DFT results

* hexagonal Y₃Ir₂RhZn₃ (space group No. 189), Pd replacing Ir (PdIr), doped with 16.7% palladium: DFT (LDA) DOS near E_F (about ±0.4 eV) 0.523 states/eV per atom